rock-salt lanthanum monoselenide in Fm-3m, N(Se), 1 in every 16 substituted by DFT (LDA) -> near-Fermi-level density of states (DOS, window half-width ≈ 0.4 eV) 0.552 states/eV per atom
Li2CuS2 in P-4m2, neutral Cu-on-Li antisite (site 1 of 2), under -1.5% of biaxial strain in the (001) plane (on the ordered crystal's own axes), 30-atom cell by DFT-PBE -> near-Fermi-level density of states (DOS, window half-width ≈ 0.4 eV) 0.508 states/eV per atom
VMoB4 in Pmmm, neutral V-on-Mo antisite, 24-atom cell by DFT-PBEsol -> near-Fermi-level density of states (DOS, window half-width ≈ 0.4 eV) 0.443 states/eV per atom
face-centered cubic palladium, Ag(Pd), x_Ag = 12.5% by PW91 (remark: doubtful) -> near-Fermi-level density of states (DOS, window half-width ≈ 0.4 eV) 1.285 states/eV per atom
cubic Ta6InSn in Pm-3, neutral V(Sn), 32-site supercell by DFT-PBE -> near-Fermi-level density of states (DOS, window half-width ≈ 0.4 eV) 1.200 states/eV per atom
monoclinic TiSnSe4 in P2/m, Sb(Sn), 1 in every 4 substituted by PBE+D3(BJ) -> near-Fermi-level density of states (DOS, window half-width ≈ 0.4 eV) 0.341 states/eV per atom
hexagonal Zn5Ga in P-6m2 by DFT (LDA) -> near-Fermi-level density of states (DOS, window half-width ≈ 0.4 eV) 0.270 states/eV per atom
tetragonal Re2B in I4/mcm, Fe(Re), 1 in every 16 substituted by DFT-PBEsol -> near-Fermi-level density of states (DOS, window half-width ≈ 0.4 eV) 0.525 states/eV per atom
η-AuSn4 in Ccce by DFT-r2SCAN -> near-Fermi-level density of states (DOS, window half-width ≈ 0.4 eV) 0.393 states/eV per atom
CsCl-type YCu by DFT-PBE -> near-Fermi-level density of states (DOS, window half-width ≈ 0.4 eV) 0.702 states/eV per atom
WGeSi in P4/mmm by DFT-PBEsol -> near-Fermi-level density of states (DOS, window half-width ≈ 0.4 eV) 0.203 states/eV per atom, polycrystalline shear modulus in the Voigt-Reuss-Hill approximation 169.6 GPa, VRH-averaged elastic modulus E 401.6 GPa, single-crystal elastic constant C11 388.0 GPa, single-crystal elastic constant C12 133.3 GPa, single-crystal elastic constant C13 100.5 GPa
tetragonal ZrTaC2 in P4/mmm, neutral Ta(Zr), 32-site supercell by DFT (LDA) -> near-Fermi-level density of states (DOS, window half-width ≈ 0.4 eV) 0.274 states/eV per atom
NiAs-type chromium(II) telluride, (11-20) facet, 8.1 Å slab by DFT (LDA) -> near-Fermi-level density of states (DOS, window half-width ≈ 0.4 eV) 0.788 states/eV per atom, spin polarization near EF 24.86 %, largest on-site spin moment 3.325 Bohr magnetons
trigonal molybdenum monophosphide in P3m1, Nb(Mo), (0001)-oriented, in-plane biaxial strain of +1.2%, 1 of 18 sites doped by DFT-PBEsol -> near-Fermi-level density of states (DOS, window half-width ≈ 0.4 eV) 0.424 states/eV per atom
tetragonal Hf2Ge in I4/mcm, neutral Hf(Ge), -2% biaxial strain in the (001) plane, 24-atom supercell by DFT (LDA) -> near-Fermi-level density of states (DOS, window half-width ≈ 0.4 eV) 0.614 states/eV per atom
hexagonal SrPd5 in P6/mmm, Ba(Sr), 1 in every 6 substituted by DFT-r2SCAN -> near-Fermi-level density of states (DOS, window half-width ≈ 0.4 eV) 0.812 states/eV per atom